Task: estimate the r²SCAN on HSE06 geometries result for a Sc–H defect pair (Sc_Hf–H_i) in HfZrO4 (HZO) (Pc) (polar orthorhombic phase, Hf and Zr in alternate (001) planes, charge -1, spin 1/2, about C1 symmetry) (remark: this charge is never the stable one).
Answer: net spin on all the H atoms 0.19 electrons, net spin on all the Hf atoms 0.09 electrons, net spin on all the O atoms 0.27 electrons, net spin on all the Sc atoms 0.01 electrons and net spin on all the Zr atoms 0.45 electrons

Q: What does PBEsol on HSE06 geometries give for a Ti–H defect pair (Ti_Hf–H_i) in polar orthorhombic hafnium oxide (Pca21) (charge +2, spin 1/2, about C1 symmetry) (remark: the electron may be partly the host's own)?
A: The net spin on all the H atoms is 0.00 electrons, the net spin on all the Hf atoms is -0.01 electrons, the net spin on all the O atoms is 1.04 electrons and the net spin on all the Ti atoms is -0.03 electrons.